DFT results

monoclinic Ba₃Au₈Bi₃ (space group C2/m) | r²SCAN+rVV10 | volume 26.0 Å³ per atom
cubic La₃Ni₆Ga₂ (space group Im3̄m) | r2SCAN | volume 17.0 Å³ per atom
hexagonal LaIr (space group P6₃/mmc) | r2SCAN | volume 25.1 Å³ per atom
Sc3TeSe2 (space group Immm) | r2SCAN | volume 22.1 Å³ per atom
Au2SiTe4 (space group I-42m) | r²SCAN+rVV10 | volume 29.4 Å³ per atom
monoclinic Sc₄AuPSe₂ (space group P2/m) | r2SCAN | volume 20.4 Å³ per atom
orthorhombic La₄Ni₃Ga (space group Pmm2) | r2SCAN | volume 24.2 Å³ per atom
rhombohedral Mn₆Ru₆Ga₃Ge (space group R3̄m) | r2SCAN | volume 13.4 Å³ per atom
monoclinic WAs₂O₈ (space group C2/m) | r²SCAN+rVV10 | volume 13.1 Å³ per atom
TiVCo (space group Cmcm) | r2SCAN | volume 13.3 Å³ per atom
V6O11F (space group Pm) | r²SCAN+U | volume 10.0 Å³ per atom
tetragonal Ca₂YSnN (space group P4/mmm) | r2SCAN | volume 22.6 Å³ per atom